Computed values

With HSE06+D3(BJ), we obtain for InAt₃ (space group C2/m) a bulk elastic modulus of 17 GPa.

Calculations on InAlP2 (space group I-42d) with PBEsol yield a static k value of 12.1.

With PET-MAD-S 1.6 (machine-learned potential), we obtain for AgAuCuVTe₄ (space group P222) a bulk elastic modulus of 26 GPa.

Calculations on Fr₅CuO₂Po (space group P4/mmm) (+1% [110] uniaxial strain) with LC-ωPBE yield a computed lowest direct bandgap of 6.049 eV.

Calculations on Zr₂WC₂ (space group R3m) (cell parameters taken from Ti₂WC₂) with HSE06 yield a computed bandgap of 0.00 eV.

Calculations on W₃B₂ (space group P4/mbm) with LDA yield an E_form of -0.31 eV/atom.

Calculations on akimotoite (MgSiO₃) (space group R3̄) (sheared by +6.75% between the [112̄0] and [0001] axes) with HSE06 yield a lowest zone-center optical phonon frequency (negative if imaginary) of 267.1 cm^-1.

With SCAN+rVV10, we obtain for ZrMoS₂Te₂ (space group P3m1) a computed bandgap of 0.00 eV.